Simulation summary

Within DFT-r2SCAN, the Mn2CrCGe(100) surface (No. 140) (7.8 Å thin film) is found to have a calculated band gap of 0.00 eV.
ordered InAs0.25P0.125Sb0.625 (No. 8) was studied in DFT-PBEsol, where its calculated band gap equals 0.00 eV.
the Nb5In(110) surface (No. 123) (9.6 Å thin film) was studied in HISS, where its calculated band gap equals 0.00 eV.
Ta2CoSi2 (No. 71) was studied in DFT-r2SCAN, where its calculated band gap equals 0.00 eV.
the RbMgAgTe2(100) surface (No. 119) (9.0 Å thin film) was studied in DFT-HSE06 (remark: doubtful: the cells may differ in a second way, such as a distortion that only some of them made, so their differences needn't come from the stated change), where its calculated band gap equals 2.17 eV.
Au8In2SnPbSb4 (No. 65) was studied in DFT-HSE06, where its calculated band gap equals 0.00 eV.
Within HSE12s+SOC, a sheet of Sn3S3Se2Te (No. 8) (thickness 1 layer) is found to have a calculated band gap of 0.61 eV.
CeNi2As2 (P4/nmm) was studied in optPBE-vdW, where its calculated band gap equals 0.00 eV.
CoNiB (No. 43) was studied in DFT-r2SCAN, where its calculated band gap equals 0.00 eV.
Within HISS, scheelite-type ErVO4 is found to have a calculated band gap of 4.97 eV.
K2CdSbH (No. 11) was studied in DFT (LDA), where its calculated band gap equals 0.77 eV.
A sheet of Sn3ZnO4 (No. 38) (N = 3 layers) was studied in HSE06+D3, where its calculated band gap equals 1.72 eV.
Within DFT-r2SCAN, the K2CuVS4(100) surface (No. 70) (6.7 Å thin film) is found to have a calculated band gap of 0.00 eV.
the Pd5Ag2(100) surface (No. 15) (12.3 Å thin film) was studied in r2SCAN+rVV10, where its calculated band gap equals 0.00 eV.
Within DFT-HSE06, ordered In0.6Ga0.4As0.6Sb0.4 (No. 44) is found to have a calculated band gap of 0.20 eV.
Within DFT-PBEsol, ordered MgTe0.25Se0.25S2.5 (No. 2) is found to have a calculated band gap of 0.00 eV.